DFT results

Compound & Case & Method & Remark & Log10 of the rate constant of crossing the barrier in s⁻¹ (from the adsorbed state, 300 °C) & Log10 of the rate constant of crossing the barrier in s⁻¹ (from the adsorbed state, 400 °C) \\
\hline
α-cristobalite SiO$_{2}$(101) surface with 4.9 single silanol groups/nm² & reaction O-H* + SnCl4 → O-SnCl3* + HCl (first ligand exchange), A$_{cell}$ = 1.63 nm² & transition-state theory on r²SCAN+rVV10 & this method missed its lab check on barriers; the products lie above the transition state & 5.0 & 6.0 \\